First-principles data

Within r2SCAN+rVV10, a 3-atom Al cluster on Ru(0001), with a full layer of H in fcc hollows (no reaction with the surface) (remark: this method missed its lab check; rests on an intact structure that is metastable against reacting with the surface; the heaped form may be barely stable, or a saddle) is found to have an energy of the heaped or upright form less the flat-lying form of 1.24 eV.

Within DFT (PBEsol), cluster of 2 W atoms on freestanding single-layer MoS₂ with one S vacancy per 16 top-layer S sites (no reaction with the surface) (remark: the same calculation in r2SCAN+rVV10 missed its lab check; only one of the forms has an atom in the vacancy; rests on an intact structure that is metastable against reacting with the surface; the flat form isn't level) is found to have an energy of the heaped or upright form less the flat-lying form of 3.89 eV.

a 3-atom Cu cluster on TiN(111), with a full layer of O in the places of the next N (unreacted with the surface) was studied in RPBE (remark: the same calculation in r2SCAN+rVV10 missed its lab check; an idealized termination), where its energy of the heaped or upright form less the flat-lying form equals -0.47 eV.

Within r2SCAN+rVV10, Ta_2 on low-temperature (α) cristobalite SiO₂(101), 4.9 F·nm⁻² (no reaction with the surface) (remark: this method missed its lab check; an atom lies within the surface; rests on an intact structure that is metastable against reacting with the surface) is found to have an energy of the heaped or upright form less the flat-lying form of 1.37 eV.

Within r2SCAN+rVV10, Bi_6 on H-terminated Si(100)-(2×1), one H per dimer atom (no reaction with the surface) (remark: this method missed its lab check; the flat form isn't level) is found to have an energy of the heaped or upright form less the flat-lying form of -1.96 eV.

Within rev-vdW-DF2, monolayer WSe₂ with an adsorbed Ru_6 cluster (no reaction with the surface) (remark: the same calculation in r2SCAN+rVV10 missed its lab check; its magnetic state differs between methods) is found to have an energy of the heaped or upright form less the flat-lying form of -1.54 eV.

Within rev-vdW-DF2, a 6-atom Ti cluster on bare α-Al2O3(0001) (unreacted with the surface) (remark: the same calculation in r2SCAN+rVV10 missed its lab check; the flat form isn't level) is found to have an energy of the heaped or upright form less the flat-lying form of -0.04 eV.

Within RPBE, a 4-atom cobalt nucleus on the clean ZrN(100) surface (no reaction with the surface) (remark: the same calculation in r2SCAN+rVV10 missed its lab check) is found to have an energy of the heaped or upright form less the flat-lying form of -0.38 eV.

Within rev-vdW-DF2, a 3-atom Pt cluster on bare β-Si3N4(0001) (unreacted with the surface) (remark: the same calculation in r2SCAN+rVV10 missed its lab check; a much lower form may have been missed; the surface is metastable, as it has a lower form) is found to have an energy of the heaped or upright form less the flat-lying form of 3.46 eV.